Calculated properties

formula & case & theory & remark & result \\
\hline
(2×2)-O/Ru(0001) (0.25 ML, hcp hollow) & surface Ru atom (bonded to 9 Ru, and to 2 C of the adsorbate; 1.0 Å below the adsorbate-free surface's top heavy atom) beside intact adsorbed hexafluorobutadiene, coverage 0.99 per nm² & RPBE ΔSCF on r2SCAN+rVV10 geometries & its lab check passed, but had no case like this; at best metastable, as a reacted form is lower; a bond of the surface opens & Ru 3d5/2 core-level binding energy relative to E_F (calibrated against one experimental peak) 279.82 eV; XPS chemical shift of Ru 3d5/2 from the substrate component -0.17 eV \\
bare RuAl(110) & surface Ru atom (bonded to 6 Al and 4 Ru, and to O of the adsorbate; level with the adsorbate-free surface's top heavy atom) beside intact adsorbed CF3COOH, coverage 1.00 per nm² & RPBE ΔSCF on r2SCAN+rVV10 geometries & its lab check passed, but had no case like this; its calibration, in a metal, may not carry over & Ru 3d5/2 core-level binding energy relative to E_F (calibrated against one experimental peak) 278.68 eV \\